r2SCAN meta-GGA predicts that an interstitial Cu atom (Cuᵢ) in diamond (C) (charge -2, 1 unpaired electron) has a d(Cu–C) to the closest C atom of 1.71 Å, a Cu–C stretching force constant for the nearest C atom of 26.1 eV/Å², a Cu–C distance to the 2nd nearest C atom of 1.78 Å, a radial Cu–C force constant k_r (2nd closest neighbouring C atom) of 21.7 eV/Å², a distance between Cu and its 3rd closest C neighbor of 1.80 Å and a Cu–C stretching force constant for the 3rd nearest C atom of 20.2 eV/Å².